Computed values

rev-vdW-DF2//r2SCAN+rVV10 predicts that the reaction O-Sn(NMe2)3* + H2S → O-Sn(NMe2)2(SH)* + HNMe2 (co-reactant's ligand exchange; following O-H* + Sn(NMe2)4 → O-Sn(NMe2)3* + HNMe2; the grafted Sn is bonded to one O of the surface) on α-cristobalite SiO2(101) with 4.9 single silanols per nm² (1.63 nm² cell) (remark: not checked against measurements) has an E_ads before reaction (negative = bound) of -0.51 eV, a reaction energy after byproduct desorption, relative to the separated reactants of -0.65 eV, an energy of the adsorbed products relative to the separated reactants, prior to desorption of -0.70 eV and a ΔE_des (gaseous product) of 0.05 eV.
rev-vdW-DF2//r2SCAN+rVV10 gives the etch step (*Ge)2(*GeH)Ge(OH) + H2O(g) → (*Ge)2Ge(OH)2 + *GeH2 (H2O breaking the Ge-Ge dimer bond) on (2×1)-reconstructed Ge(100) surface with one OH/H pair on every dimer and all OH on the same side of the row (at the Ge that loses its 2.51 Å bond, starting from O at 1.80 Å and Ge at 2.44, 2.45, 2.51 Å, 1.28 nm² surface cell) (remark: not checked against measurements) an E_ads of the reactant (negative if bound) of -0.67 eV and a product energy minus the sum of the isolated reactant energies of -0.14 eV.
r2SCAN+rVV10 gives the reaction O-H* + ZrCl4 → O-ZrCl3* + HCl (first ligand exchange) on anatase TiO2(001) ALD starting surface with 4.7 terminal hydroxyls (OH) per nm² (surface cell area 1.28 nm²) (remark: not checked against measurements) a reactant adsorption energy (negative if bound) of -1.44 eV, a net reaction energy including product desorption, from separated reactants to separated products of -0.63 eV and a reaction energy at the most stable site found, from separated reactants to separated products of -0.74 eV.
HSE06-D3(BJ)//r2SCAN+rVV10 gives the etch step (*N)2(*NH)SiCl + HCl(g) → (*N)(*NH)SiCl2 + *NH (HCl breaking the Si-N back bond (to *N)) on NH2/NH-terminated β-Si3N4(0001) (6.0 NH2/nm², 6.0 NH/nm²) (1.50 nm² supercell) (remark: not checked against measurements; a proton is already shared or passed in the adsorbed state) an E_ads of the reactant (negative if bound) of -1.15 eV.
rev-vdW-DF2//r2SCAN+rVV10 predicts that the reaction Si-H* + B(OEt)3 → Si-B(OEt)2* + EtOH (ligand exchange on a hydrogen-ended surface) on Si(100)-(2×1), with one H on each dimer atom (1.18 nm² cell) (remark: not checked against measurements) has an E_ads before reaction (negative = bound) of -0.56 eV, a reaction energy after byproduct desorption, relative to the separated reactants of 0.99 eV, a reaction energy from separated reactants to separated products at the most favorable site found of 0.88 eV, an energy of the adsorbed products relative to the separated reactants, prior to desorption of 0.65 eV and a ΔE_des (gaseous product) of 0.34 eV.
r2SCAN+rVV10 predicts that the reaction O-H* + In(NMe2)3 → O-In(NMe2)2* + HNMe2 (first ligand exchange) on hydroxylated α-Al2O3(0001), with 15.3 bridging OH per nm² (1.37 nm² surface cell) (remark: not checked against measurements) has an E_ads before reaction (negative = bound) of -2.43 eV, a reaction energy after byproduct desorption, relative to the separated reactants of -1.68 eV, a reaction energy from separated reactants to separated products at the most favorable site found of -1.78 eV, an energy of the adsorbed products relative to the separated reactants, prior to desorption of -2.69 eV and a ΔE_des (gaseous product) of 1.01 eV.
r2SCAN+rVV10 gives the reaction O-H* + SnI4 → O-SnI3* + HI (first ligand exchange) on hydroxylated m-HfO2(-111) (2.3 terminal OH nm⁻², 2.3 bridging OH nm⁻²) (1.31 nm² surface cell) (remark: not checked against measurements) an E_ads before reaction (negative = bound) of -1.41 eV, a reaction energy after byproduct desorption, relative to the separated reactants of -0.27 eV, an energy of the adsorbed products relative to the separated reactants, prior to desorption of -0.91 eV and a ΔE_des (gaseous product) of 0.64 eV.
HSE06-D3(BJ)//r2SCAN+rVV10 gives the reaction CCl4(g) → CCl3* + Cl* (dissociative adsorption; CCl3 goes to the As atom and Cl to the Ga atom) at the two atoms of one dimer (bare Ga and bare As) on clean GaAs(001)-c(4×4)α (the dimer is the middle one of its block, 1.28 nm² cell) (remark: not checked against measurements) a reactant adsorption energy (negative if bound) of -0.72 eV and a reaction energy with the separated reactants as the zero of energy, to the product of -2.07 eV.